Simulation summary

Within DFT-PBEsol, a neutral Ti vacancy defect in NbTaTi2C4 in R-3m, rhombohedral (32-atom supercell, referenced to the pure elements) is found to have a formation energy of 7.08 eV.

Within DFT (LDA), a neutral In vacancy defect in In2Y6NO in Fm-3m, cubic (40-atom supercell, referenced to the pure elements) (remark: doubtful: it includes the strain energy of another functional's geometry) is found to have a formation energy of 4.18 eV.

Within optB88-vdW, a neutral Cd-on-Po antisite in Cs2Cd2SPo2 in C2/m (28-atom cell, from the pure elements) (remark: doubtful: it includes the strain energy of another functional's geometry) is found to have a formation energy of 2.09 eV.

A neutral Pd vacancy (8-fold site) in Sc2ZrPd3 in P4/mmm (24-atom cell, from the pure elements) was studied in r2SCAN+D3(BJ) (remark: doubtful: it includes the strain energy of another functional's geometry), where its formation energy equals 2.63 eV.

Within r2SCAN-L, the neutral F self-interstitial in rhombohedral ScF3 in R-3c, rhombohedral (supercell size: 32 atoms, chemical potential limit: Sc-rich) (remark: doubtful: it includes the strain energy of another functional's geometry) is found to have a formation energy of 6.02 eV.

Within DFT (r2SCAN), a neutral Ti vacancy defect (6-fold site) in Ga3Ti5 in C2/c, monoclinic (supercell size: 32 atoms, chemical potential limit: Ga-rich) is found to have a formation energy of 1.29 eV.

A neutral Mo vacancy defect in NiCoMo2 in P4/mmm, tetragonal (32-atom supercell, referenced to the pure elements) was studied in DFT (r2SCAN), where its formation energy equals 2.49 eV.

A neutral Co-on-Fe antisite in FeRh4Co in Pmmm (48-atom cell, from the pure elements) was studied in DFT-PBEsol (remark: doubtful), where its formation energy equals 0.13 eV.

A neutral Al vacancy defect in Al3Ag2Sr in P6/mmm, hexagonal (36-atom supercell, referenced to the pure elements) was studied in DFT-PBEsol, where its formation energy equals 1.39 eV.

A neutral Te vacancy defect (next to 3 W) in W3TaSe5Te3 in Pm, monoclinic (24-atom supercell, referenced to the pure elements) was studied in rVV10, where its formation energy equals 2.64 eV.

A neutral Co vacancy defect in CoMoNbTi in F-43m, cubic (32-atom supercell, referenced to the pure elements) was studied in DFT-PBEsol, where its formation energy equals 2.72 eV.

A neutral Zr vacancy in Zr2Br3Cl3 in P-62m (24-atom cell, from the pure elements) was studied in BEEF-vdW (remark: doubtful: it includes the strain energy of another functional's geometry), where its formation energy equals 0.97 eV.

Within PET-MAD-S 1.6 (machine-learned potential), the neutral Zn self-interstitial in Zn3MgCa2 in R-3m, rhombohedral (24-atom supercell, referenced to the pure elements) is found to have a formation energy of -0.32 eV.

A neutral Sn vacancy defect (site 1 of 2) in SnGe3 in C2, monoclinic (supercell size: 36 atoms, chemical potential limit: Sn-rich) was studied in SCAN (remark: doubtful: it includes the strain energy of another functional's geometry), where its formation energy equals 2.69 eV.

Within hybrid DFT (HSE06), the neutral Sb self-interstitial in Ga5As4Sb in I-4, tetragonal (40-atom supercell, referenced to the pure elements) (remark: doubtful: it includes the strain energy of another functional's geometry) is found to have a formation energy of 4.49 eV.

A neutral N vacancy defect (next to 1 B) in Ga2BN3 in Imm2, orthorhombic (30-atom supercell, referenced to the pure elements) was studied in WC (remark: doubtful: it includes the strain energy of another functional's geometry), where its formation energy equals 4.10 eV.

Within BEEF-vdW, a neutral Cu interstitial in Pb4SnTe5 in Immm (30-atom cell, from the pure elements) (remark: doubtful: it includes the strain energy of another functional's geometry) is found to have a formation energy of 1.33 eV.

A neutral S-on-Te antisite defect (site 2 of 4) in Cd8STe7 in Amm2, orthorhombic (32-atom supercell, referenced to the pure elements) was studied in WC (remark: doubtful: it includes the strain energy of another functional's geometry), where its formation energy equals -0.20 eV.

Within r2SCAN+SOC, a neutral Ge-on-Al antisite defect (next to 3 Ge and 1 Pt) in Al6PtY2Ge4 in R-3m, rhombohedral (52-atom supercell, referenced to the pure elements) (remark: doubtful: it includes the strain energy of another functional's geometry) is found to have a formation energy of 1.40 eV.

Within PET-MAD-S 1.6 (machine-learned potential), a neutral Ba vacancy defect in In2YBa in P4/mmm, tetragonal (32-atom supercell, referenced to the pure elements) is found to have a formation energy of 2.28 eV.

The neutral Ca self-interstitial in Ca8N4Se in I-4m2, tetragonal (26-atom supercell, referenced to the pure elements) was studied in DFT (LDA) (remark: doubtful: it includes the strain energy of another functional's geometry), where its formation energy equals 0.75 eV.

Within DFT (r2SCAN), a neutral Fe-on-S antisite defect in eldfellite (FeNaS2O8) (36-atom supercell, referenced to the pure elements) (remark: not the ground state; doubtful) is found to have a formation energy of 3.15 eV.

A neutral Zr vacancy defect (8-fold site) in NbZr2LaO8 in C2, monoclinic (24-atom supercell, referenced to the pure elements) was studied in TM (remark: doubtful: it includes the strain energy of another functional's geometry), where its formation energy equals 13.81 eV.

Within DFT (r2SCAN), a neutral Ge vacancy defect in CdNa2GeO4 in I-4, tetragonal (40-atom supercell, referenced to the pure elements) is found to have a formation energy of 11.51 eV.